Task: estimate the r2SCAN+U result for tetragonal MnHf(AsO₄)₂ in I-4m2, No. 119 (for T = 600 K).
Answer: phonon frequency at which cumulative κ_lat reaches 50% of the total 73 cm-1 and phonon frequency at which cumulative κ_lat reaches 90% of the total 193 cm-1

Q: What does r2SCAN+U give for cubic Ba₂NiIrO₆ in Fm-3m, No. 225 (for T = 300 K)?
A: The phonon frequency at which cumulative κ_lat reaches 50% of the total is 72 cm-1 and the phonon frequency at which cumulative κ_lat reaches 90% of the total is 158 cm-1.

Q: What does r2SCAN meta-GGA give for orthorhombic Y₂TiO₅ in Pnma, No. 62 (for T = 600 K)?
A: The phonon frequency at which cumulative κ_lat reaches 50% of the total is 65 cm-1 and the phonon frequency at which cumulative κ_lat reaches 90% of the total is 206 cm-1.

Task: estimate the r2SCAN meta-GGA result for orthorhombic dibarium silicide in Pnma, No. 62 (for T = 600 K).
Answer: phonon frequency at which cumulative κ_lat reaches 50% of the total 29 cm-1 and phonon frequency at which cumulative κ_lat reaches 90% of the total 87 cm-1

Q: What does r2SCAN meta-GGA give for triclinic sodium orthogermanate in P-1, No. 2 (for T = 600 K)?
A: The phonon frequency at which cumulative κ_lat reaches 50% of the total is 62 cm-1 and the phonon frequency at which cumulative κ_lat reaches 90% of the total is 178 cm-1.

Q: What does r2SCAN meta-GGA give for double perovskite lanthanum zinc titanate (for T = 300 K)?
A: The phonon frequency at which cumulative κ_lat reaches 50% of the total is 53 cm-1 and the phonon frequency at which cumulative κ_lat reaches 90% of the total is 176 cm-1.

Q: What does r2SCAN+rVV10 give for tetragonal Sr₂CuO₂I₂ in I4/mmm, No. 139 (for T = 600 K)?
A: The phonon frequency at which cumulative κ_lat reaches 50% of the total is 46 cm-1 and the phonon frequency at which cumulative κ_lat reaches 90% of the total is 198 cm-1.

Q: What does r2SCAN meta-GGA give for Cu2HgSiTe2S2 in C2 (at 300 K)?
A: The phonon frequency at which cumulative κ_lat reaches 50% of the total is 22 cm-1 and the phonon frequency at which cumulative κ_lat reaches 90% of the total is 65 cm-1.

Task: estimate the r2SCAN meta-GGA result for monoclinic GaAl₂CrS₆ in C2/c, No. 15 (for T = 600 K).
Answer: phonon frequency at which cumulative κ_lat reaches 50% of the total 53 cm-1 and phonon frequency at which cumulative κ_lat reaches 90% of the total 136 cm-1

Task: estimate the r2SCAN meta-GGA result for cubic Ti₇TaC₈ in Fm-3m, No. 225 (for T = 300 K).
Answer: phonon frequency at which cumulative κ_lat reaches 50% of the total 96 cm-1 and phonon frequency at which cumulative κ_lat reaches 90% of the total 370 cm-1

Q: What does r2SCAN+U give for tetragonal Sr₂MnHfO₆ in I4/m, No. 87 (for T = 600 K)?
A: The phonon frequency at which cumulative κ_lat reaches 50% of the total is 155 cm-1 and the phonon frequency at which cumulative κ_lat reaches 90% of the total is 408 cm-1.

Q: What does r2SCAN+U give for K3Ca2UO6 in C2/m (at 300 K)?
A: The phonon frequency at which cumulative κ_lat reaches 50% of the total is 62 cm-1 and the phonon frequency at which cumulative κ_lat reaches 90% of the total is 232 cm-1.

Q: What does r2SCAN meta-GGA give for alpha-La₂WO₆ (for T = 300 K)?
A: The phonon frequency at which cumulative κ_lat reaches 50% of the total is 36 cm-1 and the phonon frequency at which cumulative κ_lat reaches 90% of the total is 119 cm-1.

Q: What does r2SCAN meta-GGA give for CrSbS in P213 (at 300 K)?
A: The phonon frequency at which cumulative κ_lat reaches 50% of the total is 60 cm-1 and the phonon frequency at which cumulative κ_lat reaches 90% of the total is 100 cm-1.

Q: What does r2SCAN+U give for monoclinic Sr₂Mn₃O₈ in C2/m, No. 12 (for T = 300 K)?
A: The phonon frequency at which cumulative κ_lat reaches 50% of the total is 73 cm-1 and the phonon frequency at which cumulative κ_lat reaches 90% of the total is 194 cm-1.

Task: estimate the r2SCAN+rVV10 result for W3MoTe2Se6 in P-6m2 (at 600 K).
Answer: phonon frequency at which cumulative κ_lat reaches 50% of the total 67 cm-1 and phonon frequency at which cumulative κ_lat reaches 90% of the total 110 cm-1

Task: estimate the r2SCAN+U result for monoclinic CaMoSbO₆ in C2/c, No. 15 (for T = 300 K).
Answer: phonon frequency at which cumulative κ_lat reaches 50% of the total 63 cm-1 and phonon frequency at which cumulative κ_lat reaches 90% of the total 213 cm-1

Task: estimate the r2SCAN meta-GGA result for triclinic PtSi₃As₂ in P1, No. 1 (for T = 600 K).
Answer: phonon frequency at which cumulative κ_lat reaches 50% of the total 60 cm-1 and phonon frequency at which cumulative κ_lat reaches 90% of the total 102 cm-1

Task: estimate the r2SCAN meta-GGA result for orthorhombic Sr₂ZnZrS₅ in Cmc2₁, No. 36 (for T = 300 K).
Answer: phonon frequency at which cumulative κ_lat reaches 50% of the total 42 cm-1 and phonon frequency at which cumulative κ_lat reaches 90% of the total 143 cm-1

Task: estimate the r2SCAN meta-GGA result for tetragonal BaPr₂PdO₅ in P4/mbm, No. 127 (for T = 600 K).
Answer: phonon frequency at which cumulative κ_lat reaches 50% of the total 71 cm-1 and phonon frequency at which cumulative κ_lat reaches 90% of the total 368 cm-1

Q: What does r2SCAN meta-GGA give for cubic Ba₂GaNbO₆ in Fm-3m, No. 225 (for T = 600 K)?
A: The phonon frequency at which cumulative κ_lat reaches 50% of the total is 82 cm-1 and the phonon frequency at which cumulative κ_lat reaches 90% of the total is 305 cm-1.

Task: estimate the r2SCAN meta-GGA result for monoclinic BaMg₂Si₂O₇ in C2/c, No. 15 (for T = 600 K).
Answer: phonon frequency at which cumulative κ_lat reaches 50% of the total 48 cm-1 and phonon frequency at which cumulative κ_lat reaches 90% of the total 374 cm-1

Q: What does r2SCAN meta-GGA give for half-Heusler HfRhBi (for T = 300 K)?
A: The phonon frequency at which cumulative κ_lat reaches 50% of the total is 57 cm-1 and the phonon frequency at which cumulative κ_lat reaches 90% of the total is 123 cm-1.

Task: estimate the r2SCAN+rVV10 result for rhombohedral lead(II) zirconate in R-3, No. 148 (for T = 600 K).
Answer: phonon frequency at which cumulative κ_lat reaches 50% of the total 38 cm-1 and phonon frequency at which cumulative κ_lat reaches 90% of the total 186 cm-1

Task: estimate the r2SCAN+rVV10 result for tetragonal CaLa₂Te₄ in I-42d, No. 122 (for T = 600 K).
Answer: phonon frequency at which cumulative κ_lat reaches 50% of the total 38 cm-1 and phonon frequency at which cumulative κ_lat reaches 90% of the total 108 cm-1

Task: estimate the r2SCAN meta-GGA result for triclinic Sr₄Hf₃SnO₁₂ in P-1, No. 2 (for T = 300 K).
Answer: phonon frequency at which cumulative κ_lat reaches 50% of the total 64 cm-1 and phonon frequency at which cumulative κ_lat reaches 90% of the total 260 cm-1

Task: estimate the r2SCAN meta-GGA result for CaGaO(BO3) in Ccc2 (at 600 K).
Answer: phonon frequency at which cumulative κ_lat reaches 50% of the total 51 cm-1 and phonon frequency at which cumulative κ_lat reaches 90% of the total 181 cm-1

Task: estimate the r2SCAN meta-GGA result for Zn4MnSe5 in Cm (at 300 K).
Answer: phonon frequency at which cumulative κ_lat reaches 50% of the total 38 cm-1 and phonon frequency at which cumulative κ_lat reaches 90% of the total 97 cm-1

Q: What does r2SCAN+rVV10 give for monoclinic AsS₂ in C2, No. 5 (for T = 300 K)?
A: The phonon frequency at which cumulative κ_lat reaches 50% of the total is 41 cm-1 and the phonon frequency at which cumulative κ_lat reaches 90% of the total is 126 cm-1.

Q: What does r2SCAN+rVV10 give for tetragonal Ca₅Bi₃F in I4/mcm, No. 140 (for T = 300 K)?
A: The phonon frequency at which cumulative κ_lat reaches 50% of the total is 32 cm-1 and the phonon frequency at which cumulative κ_lat reaches 90% of the total is 136 cm-1.

Q: What does r2SCAN+rVV10 give for monoclinic Sc₄GeTe₄ in C2/m, No. 12 (for T = 300 K)?
A: The phonon frequency at which cumulative κ_lat reaches 50% of the total is 44 cm-1 and the phonon frequency at which cumulative κ_lat reaches 90% of the total is 102 cm-1.

Task: estimate the r2SCAN+U result for ferrobustamite (Ca₅FeSi₆O₁₈) (for T = 300 K).
Answer: phonon frequency at which cumulative κ_lat reaches 50% of the total 65 cm-1 and phonon frequency at which cumulative κ_lat reaches 90% of the total 279 cm-1